cubic perovskite BaMoO3, Ba-site Ce, 25% Ce-doped
functional: rMS-RPBEl
density of states within about 0.4 eV of the Fermi energy: 0.651 states/eV per atom
spin polarisation near the Fermi level: 26.17 %
largest local spin magnetic moment μ_spin: 1.026 Bohr magnetons

Sc4CN [P2/m], neutral missing Sc atom (next to 1 C and 2 N), 24-atom host supercell
functional: DFT-r2SCAN
density of states within about 0.4 eV of the Fermi energy: 0.685 states/eV per atom

A15 Mo3Sn [Pm-3n], Sn-site As, 25% As-doped
functional: DFT-HSE06
density of states within about 0.4 eV of the Fermi energy: 0.413 states/eV per atom

Pd2AuSn4 [R-3m], neutral Sn on the Au site, 28-atom host supercell
functional: OFR2
density of states within about 0.4 eV of the Fermi energy: 0.355 states/eV per atom

Nb2AlSb3 [P-4m2]
functional: DFT-r2SCAN
density of states within about 0.4 eV of the Fermi energy: 0.249 states/eV per atom

Hf3Se [Cmcm], Hf-site Zr (15-fold site), substitution level 1/18
functional: optB88-vdW
density of states within about 0.4 eV of the Fermi energy: 0.646 states/eV per atom

Y5InAl2 [Fmmm]
functional: DFT-PBEsol
density of states within about 0.4 eV of the Fermi energy: 1.151 states/eV per atom

Ti4Ir7Si6 [Im-3m]
functional: DFT-HSE06
density of states within about 0.4 eV of the Fermi energy: 0.470 states/eV per atom

Ti5Ga2Sn [Fmmm]
functional: DFT (LDA)
density of states within about 0.4 eV of the Fermi energy: 1.287 states/eV per atom

Ca4Pd2N [I4/mmm], neutral O interstitial, 35-atom cell
functional: HSE12s
density of states within about 0.4 eV of the Fermi energy: 0.286 states/eV per atom

EuMn2As2 [P-3m1], neutral missing Eu atom, 30-atom host supercell
functional: DFT-HSE06
density of states within about 0.4 eV of the Fermi energy: 0.445 states/eV per atom
spin polarisation near the Fermi level: -17.91 %
net spin magnetic moment per cell: 5.886 Bohr magnetons
largest local spin magnetic moment μ_spin: 6.891 Bohr magnetons

Au4ZnGe [Fddd]
functional: DFT (LDA)
density of states within about 0.4 eV of the Fermi energy: 0.359 states/eV per atom

Cs2PbPdCl6 [Fm-3m], neutral Pb-on-Pd antisite, 40-atom cell
functional: DFT-HSE06
density of states within about 0.4 eV of the Fermi energy: 0.226 states/eV per atom

TiTa3V8 [P3m1], neutral vanadium on the Ta site (next to 3 Ta, 1 Ti and 12 V), 36-atom host supercell
functional: DFT-HSE06
density of states within about 0.4 eV of the Fermi energy: 0.994 states/eV per atom

Y2Pt2Ga2Sn [P1]
functional: DFT-PBEsol
density of states within about 0.4 eV of the Fermi energy: 0.481 states/eV per atom
energy relative to the composition-weighted average of Y2Pt2Ga3 and Y2Pt2Sn3 in their C2/m forms: 1.267 meV/atom

L11 PtCu [R-3m], Cu-site Cr, substitution level 1/16
functional: DFT-r2SCAN
density of states within about 0.4 eV of the Fermi energy: 0.514 states/eV per atom
spin polarisation near the Fermi level: 9.56 %
largest local spin magnetic moment μ_spin: 3.315 Bohr magnetons

FeCo5 [P-62m]
functional: DFT-r2SCAN
density of states within about 0.4 eV of the Fermi energy: 0.962 states/eV per atom
spin polarisation near the Fermi level: -72.52 %
largest local spin magnetic moment μ_spin: 2.778 Bohr magnetons

Ca2Ni4PAs3 [P-4m2], Se substituting for P, 1 in 4
functional: DFT-r2SCAN
density of states within about 0.4 eV of the Fermi energy: 0.555 states/eV per atom

Zr2RuRh [Amm2]
functional: DFT-HSE06
density of states within about 0.4 eV of the Fermi energy: 0.413 states/eV per atom

TiAl3 [I4/mmm], Mg substituting for Ti (site 1 of 2), 25% Mg
functional: LDA (VWN)
density of states within about 0.4 eV of the Fermi energy: 0.448 states/eV per atom

Ni6AlTe2 [Cm]
functional: N12
density of states within about 0.4 eV of the Fermi energy: 0.710 states/eV per atom

Ti11PbAu4 [I41/amd], far pair
functional: BEEF-vdW
density of states within about 0.4 eV of the Fermi energy: 1.163 states/eV per atom

HfRuPdGa [I-4m2]
functional: HSE12
density of states within about 0.4 eV of the Fermi energy: 0.198 states/eV per atom

Mo2RhCo5 [Amm2]
functional: HSEsol
remark: doubtful: the average over energy may be far from the value at the Fermi level itself, and can even change the other way
density of states within about 0.4 eV of the Fermi energy: 0.538 states/eV per atom
spin polarisation near the Fermi level: 8.25 %